{"formula": "B2 CoAl", "sg": "Pm-3m", "case": "Zn substituting for Al, 25% Zn", "xc": "PBE", "density of states within about 0.4 eV of the Fermi level [states/eV per atom]": 0.483}
{"formula": "TiMo₃N₄", "sg": "P6̄m2", "xc": "SCAN", "density of states within about 0.4 eV of the Fermi level [states/eV per atom]": 0.419}
{"formula": "RbCd₄As₃", "sg": "R3̄m", "case": "substitutional cesium impurity at the rubidium site, on 1 of 4 sublattice sites", "xc": "PBEsol", "density of states within about 0.4 eV of the Fermi level [states/eV per atom]": 0.083}
{"formula": "SrAl₂Si₂", "sg": "P3̄m1", "case": "substitutional gallium impurity at the silicon site, on 1 of 12 sublattice sites", "xc": "PBEsol+D3(BJ)", "density of states within about 0.4 eV of the Fermi level [states/eV per atom]": 0.205}
{"formula": "face-centered cubic iridium", "case": "neutral carbon in an interstitial position, 27-atom supercell", "xc": "PBE", "density of states within about 0.4 eV of the Fermi level [states/eV per atom]": 0.933}
{"formula": "monteponite (cadmium(II) oxide)", "xc": "optB88-vdW", "remark": "doubtful", "density of states within about 0.4 eV of the Fermi level [states/eV per atom]": 0.044}
{"formula": "β-tin silicon", "sg": "I4₁/amd", "xc": "LDA", "density of states within about 0.4 eV of the Fermi level [states/eV per atom]": 0.352}
{"formula": "Lu₂LaYB₁₆", "sg": "Pm", "xc": "SCAN", "density of states within about 0.4 eV of the Fermi level [states/eV per atom]": 0.107}
{"formula": "Cr3Si", "sg": "Pm-3n", "case": "neutral Si vacancy, 32-atom cell", "xc": "PBE", "density of states within about 0.4 eV of the Fermi level [states/eV per atom]": 0.704}
{"formula": "RbLaSi₄", "sg": "C222₁", "xc": "PBE", "density of states within about 0.4 eV of the Fermi level [states/eV per atom]": 0.262}
{"formula": "titanium monocarbide (TiC)", "sg": "P6₃/mmc", "case": "substitutional boron impurity at the carbon site, on 1 of 16 sublattice sites", "xc": "PBE", "density of states within about 0.4 eV of the Fermi level [states/eV per atom]": 0.166}
{"formula": "Nb2AlN3", "sg": "C2/m", "xc": "r2SCAN", "density of states within about 0.4 eV of the Fermi level [states/eV per atom]": 0.314}
{"formula": "WCrB₈", "sg": "C2/m", "xc": "PBE", "density of states within about 0.4 eV of the Fermi level [states/eV per atom]": 0.133}
{"formula": "Pd₂SiGe", "sg": "Pmc2₁", "xc": "PBEsol", "density of states within about 0.4 eV of the Fermi level [states/eV per atom]": 0.274}
{"formula": "GaAl₂", "sg": "P3̄m1", "xc": "PBEsol", "remark": "doubtful", "density of states within about 0.4 eV of the Fermi level [states/eV per atom]": 0.316}
{"formula": "Ti₂AuCuSi₄", "sg": "P4̄m2", "case": "substitutional tantalum impurity at the titanium site, on 1 of 8 sublattice sites", "xc": "r2SCAN+SOC", "density of states within about 0.4 eV of the Fermi level [states/eV per atom]": 0.380}
{"formula": "PtTe", "sg": "R3̄m", "case": "neutral platinum vacancy, (0001)-oriented, in-plane biaxial strain of -1%, supercell size 28 atoms", "xc": "PBEsol", "density of states within about 0.4 eV of the Fermi level [states/eV per atom]": 0.476}
{"formula": "Sc2Nb2BC", "sg": "Cm", "case": "S substituting for C (next to 4 Nb and 2 Sc), 1 in 4", "xc": "PBE", "density of states within about 0.4 eV of the Fermi level [states/eV per atom]": 0.598}
{"formula": "Hf4Co7Ge6", "sg": "Im-3m", "case": "neutral Hf vacancy, 34-atom cell", "xc": "AM05", "density of states within about 0.4 eV of the Fermi level [states/eV per atom]": 0.494}
{"formula": "HfTa2Mo2C5", "sg": "C2/m", "case": "neutral C interstitial, 30-atom cell", "xc": "PBE", "density of states within about 0.4 eV of the Fermi level [states/eV per atom]": 0.363}
{"formula": "Ti4GaAlC2", "sg": "P-6m2", "case": "B substituting for C, 1 in 8", "xc": "PBEsol", "density of states within about 0.4 eV of the Fermi level [states/eV per atom]": 0.414}
{"formula": "β-BaZn₂As₂", "case": "neutral arsenic vacancy, 25-atom supercell", "xc": "r2SCAN", "remark": "doubtful", "density of states within about 0.4 eV of the Fermi level [states/eV per atom]": 0.159}
{"formula": "TiHf2NbO8", "sg": "Pmmm", "case": "neutral Ti-on-Hf antisite (site 1 of 2), 36-atom cell", "xc": "optB88-vdW", "density of states within about 0.4 eV of the Fermi level [states/eV per atom]": 0.242}
{"formula": "LaYSe₂", "sg": "P4/mmm", "xc": "PBE", "density of states within about 0.4 eV of the Fermi level [states/eV per atom]": 0.503}